First-principles data

compound, system, theory, remark, result
"hydroxylated monoclinic-phase HfO2(-111) slab with 2.3 on-top OH, 2.3 bridging OH and 2.3 H2O per nm²", "reaction O-H* + GaMe3 → O-GaMe2* + CH4 (first ligand exchange), slab model with a 1.31 nm² lateral cell", r2SCAN+rVV10, -, "R(H-C) in the transition-state geometry, new bond 1.36 Å; R(Ga-O) in the transition-state geometry, new bond 3.03 Å; transition-state interatomic distance of the O–H bond broken in the reaction 1.29 Å; transition-state interatomic distance of the Ga–C bond broken in the reaction 2.17 Å; lower bound on the imaginary frequency of the transition state 1014 1/cm"
hydroxylated α-Al2O3(0001) (15.3 bridging OH nm⁻²), "reaction O-H* + (O)2GaMe* → (O)3Ga* + CH4 (later ligand exchange; following O-H* + GaMe3 → O-GaMe2* + CH4 and then O-H* + O-GaMe2* → (O)2GaMe* + CH4; the grafted Ga is bonded to two O and one OH of the surface), simulation box cross-sectional area: 1.37 nm2", r2SCAN+rVV10, -, saddle-point distance R(H···C) of the bond formed in the reaction 1.40 Å; saddle-point distance R(O···H) of the bond broken in the reaction 1.28 Å; saddle-point distance R(Ga···C) of the bond broken in the reaction 2.20 Å; lower bound on the imaginary frequency of the transition state 1381 1/cm
"dried amorphous SiO2, with strained, exposed Si and 1.4 free OH per nm²", "reaction O-H* + InMe3 → O-InMe2* + CH4 (first ligand exchange), simulation box cross-sectional area: 1.45 nm2", r2SCAN+rVV10, one patch of a glass that a learned potential made, saddle-point distance R(H···C) of the bond formed in the reaction 1.49 Å; saddle-point distance R(In···O) of the bond formed in the reaction 2.36 Å; saddle-point distance R(O···H) of the bond broken in the reaction 1.16 Å; saddle-point distance R(In···C) of the bond broken in the reaction 2.39 Å; lower bound on the imaginary frequency of the transition state 994 1/cm
otherwise clean GaN(10-10), "reaction NH3(g) + C2H5* → NH2* + C2H6(g) (exchange with a surface group; the molecule's H atom bonds to the surface group's C atom, and the rest of the molecule stays on the surface) at a surface Ga atom, a neighbouring N bears H, 1.32 nm² cell", r2SCAN+rVV10, -, "R(H-C) in the transition-state geometry, new bond 1.27 Å; transition-state interatomic distance of the N–H bond broken in the reaction 1.56 Å; transition-state interatomic distance of the Ga–C bond broken in the reaction 2.24 Å; lower bound on the imaginary frequency of the transition state 843 1/cm"
hydroxylated h-La2O3(0001) with 10.0 OH/nm², "reaction O-La(iPrCp)2* + H2O → O-La(iPrCp)(OH)* + iPrCpH (co-reactant's ligand exchange; following O-H* + La(iPrCp)3 → O-La(iPrCp)2* + iPrCpH; the grafted La is bonded to one O and two OH of the surface), slab model with a 1.20 nm² lateral cell", r2SCAN+rVV10, -, "R(H-C) in the transition-state geometry, new bond 1.29 Å; R(La-O) in the transition-state geometry, new bond 2.79 Å; transition-state interatomic distance of the O–H bond broken in the reaction 1.37 Å; TS bond length r(La–C), shortest of 5 bonds broken in the reaction 3.11 Å; TS bond length r(La–C), longest of 5 bonds broken in the reaction 4.42 Å; lower bound on the imaginary frequency of the transition state 685 1/cm"